Calculated properties

Calculations on a Ga dangling bond (backed by two As and one O) with Si in place of the Ga near the interface of Al2O3 on cation-terminated In0.5Ga0.5As(001) (0.4 Å inside In0.5Ga0.5As from interface 1, the cation-terminated top In0.5Ga0.5As (001) surface capped by Al2O3) with HISS (remark: one site in one model; one charge is only metastable; the same calculation in HSE06 missed its lab check) yield a defect transition level (0/-1) above E_V of In0.5Ga0.5As of 2.66 eV.